Within HSE06, AlInSb₂ (#115) is found to have a calculated band gap of 1.15 eV.